Computed values

crystal & case & functional & remark & result \\
\hline
homogeneous gas reaction in which HfCl$_4$ and In(CH$_3$)$_3$ swap ligands to yield Hf(CH$_3$)Cl$_3$ and In(CH$_3$)$_2$Cl & - & transition-state theory with Eckart tunneling on r²SCAN-D4//ωB97X-D3(BJ) & not checked against measurements; overstated, as the saddle lies below the reactants & log₁₀ of the second-order rate constant (cm³ molecule⁻¹ s⁻¹) in the infinite-pressure limit at 100 °C -13.1; log₁₀ of the second-order rate constant (cm³ molecule⁻¹ s⁻¹) in the infinite-pressure limit at 200 °C -13.5; log₁₀ of the second-order rate constant (cm³ molecule⁻¹ s⁻¹) in the infinite-pressure limit at 300 °C -13.7; log₁₀ of the second-order rate constant (cm³ molecule⁻¹ s⁻¹) in the infinite-pressure limit at 400 °C -13.8 \\
RuOF4(g) + (CH3)2NNH2(g) → RuO(CH3N(CH3)NH)F3(g) + HF(g) & - & transition-state theory with Eckart tunneling on r²SCAN-D4//ωB97X-D3(BJ) & the same calculation in ωB97M-V missed its lab check on rates; in ωB97M-V at 300 °C it's limited by collisions, so only an upper bound; overstated, as the saddle lies below the reactants & log₁₀ of the second-order rate constant (cm³ molecule⁻¹ s⁻¹) in the infinite-pressure limit at 100 °C -9.5; log₁₀ of the second-order rate constant (cm³ molecule⁻¹ s⁻¹) in the infinite-pressure limit at 200 °C -9.4; log₁₀ of the second-order rate constant (cm³ molecule⁻¹ s⁻¹) in the infinite-pressure limit at 300 °C -9.4; log₁₀ of the second-order rate constant (cm³ molecule⁻¹ s⁻¹) in the infinite-pressure limit at 400 °C -9.4 \\
gas-phase reaction CoCp(CO)2 + SiH(OSiH3)3 → CoH(CO)2 + Si(OSiH3)3(cyclo[CHCHCHCHCH]) & second reactant: a molecular model of a hydride; surface modeled: silica & transition-state theory with Eckart tunneling on r²SCAN-D4//ωB97X-D3(BJ) & not checked against measurements; needs a change of spin, so may be far slower; another path, which needs no crossing of spins, may set the rate & log10(k$_∞$/cm³ molecule⁻¹ s⁻¹) at 100 °C on the triplet surface -39.9; log10(k$_∞$/cm³ molecule⁻¹ s⁻¹) at 200 °C on the triplet surface -34.6; log10(k$_∞$/cm³ molecule⁻¹ s⁻¹) at 300 °C on the triplet surface -31.2; log10(k$_∞$/cm³ molecule⁻¹ s⁻¹) at 400 °C on the triplet surface -28.8 \\
homogeneous gas reaction in which MoO(CH$_3$)Cl$_3$ and Al(CH$_3$)$_3$ swap ligands to yield MoO(CH$_3$)$_2$Cl$_2$ and Al(CH$_3$)$_2$Cl & - & transition-state theory with Eckart tunneling on PBE0-D3(BJ)//ωB97X-D3(BJ) & not checked against measurements; overstated, as the saddle lies below the reactants & log₁₀ of the second-order rate constant (cm³ molecule⁻¹ s⁻¹) in the infinite-pressure limit at 100 °C -13.3; log₁₀ of the second-order rate constant (cm³ molecule⁻¹ s⁻¹) in the infinite-pressure limit at 200 °C -13.8; log₁₀ of the second-order rate constant (cm³ molecule⁻¹ s⁻¹) in the infinite-pressure limit at 300 °C -14.2; log₁₀ of the second-order rate constant (cm³ molecule⁻¹ s⁻¹) in the infinite-pressure limit at 400 °C -14.4 \\
the gas-phase oxidative addition Ru(cymene) + HF → RuH(cymene)F & cymene: p-cymene & transition-state theory with Eckart tunneling on r²SCAN-D4//ωB97X-D3(BJ) (ωB97X-V for some structures) & the same calculation in ωB97M-V missed its lab check on rates; needs a change of spin, so may be far slower; may be far slower at low pressure & log10(k$_∞$/cm³ molecule⁻¹ s⁻¹) at 100 °C on the triplet surface -11.1; log10(k$_∞$/cm³ molecule⁻¹ s⁻¹) at 200 °C on the triplet surface -11.4; log10(k$_∞$/cm³ molecule⁻¹ s⁻¹) at 300 °C on the triplet surface -11.5; log10(k$_∞$/cm³ molecule⁻¹ s⁻¹) at 400 °C on the triplet surface -11.6 \\
gas-phase conversion of Hf(CH$_3$O)$_3$(NH$_2$) to Hf(CH$_3$O)$_2$(NH$_2$)$_2$ via protonolysis by NH$_3$ with release of CH$_3$OH & - & transition-state theory with Eckart tunneling on r²SCAN-D4//ωB97X-D3(BJ) & the same calculation in ωB97M-V missed its lab check on rates & log₁₀ of the second-order rate constant (cm³ molecule⁻¹ s⁻¹) in the infinite-pressure limit at 100 °C -19.1; log₁₀ of the second-order rate constant (cm³ molecule⁻¹ s⁻¹) in the infinite-pressure limit at 200 °C -17.0; log₁₀ of the second-order rate constant (cm³ molecule⁻¹ s⁻¹) in the infinite-pressure limit at 300 °C -16.2; log₁₀ of the second-order rate constant (cm³ molecule⁻¹ s⁻¹) in the infinite-pressure limit at 400 °C -15.7 \\
gas-phase conversion of HfCl$_4$ to Hf(CH$_3$CH$_2$O)Cl$_3$ via protonolysis by CH$_3$CH$_2$OH with release of HCl & - & transition-state theory with Eckart tunneling on ωB97M-V//ωB97X-D3(BJ) & this method missed its lab check on rates & log₁₀ of the second-order rate constant (cm³ molecule⁻¹ s⁻¹) in the infinite-pressure limit at 100 °C -13.6; log₁₀ of the second-order rate constant (cm³ molecule⁻¹ s⁻¹) in the infinite-pressure limit at 200 °C -13.7; log₁₀ of the second-order rate constant (cm³ molecule⁻¹ s⁻¹) in the infinite-pressure limit at 300 °C -13.7; log₁₀ of the second-order rate constant (cm³ molecule⁻¹ s⁻¹) in the infinite-pressure limit at 400 °C -13.7 \\
homogeneous gas reaction in which SiH$_2$I$_2$ and SiCl$_4$ swap ligands to yield SiHClI$_2$ and SiHCl$_3$ & - & transition-state theory with Eckart tunneling on r²SCAN-D4//ωB97X-D3(BJ) & not checked against measurements & log₁₀ of the second-order rate constant (cm³ molecule⁻¹ s⁻¹) in the infinite-pressure limit at 100 °C -38.9; log₁₀ of the second-order rate constant (cm³ molecule⁻¹ s⁻¹) in the infinite-pressure limit at 200 °C -33.9; log₁₀ of the second-order rate constant (cm³ molecule⁻¹ s⁻¹) in the infinite-pressure limit at 300 °C -30.7; log₁₀ of the second-order rate constant (cm³ molecule⁻¹ s⁻¹) in the infinite-pressure limit at 400 °C -28.4 \\